1. TbRe2SiC (Cmcm, orthorhombic), (112) face: RPBE E<sub>ads</sub>(H) from RPBE -0.90 eV
2. LiTm7Ta8C16 (P-1): r2SCAN meta-GGA modulus of rigidity 153 GPa, Young modulus 371 GPa